First-principles data

| Crystal | Space group | Theory | Calculated direct band gap [eV] | Calculated band gap with SOC [eV] |
|---|---|---|---|---|
| RaBaN₂H₂ | I4₁md | HSE06 | 2.27 | 2.09 |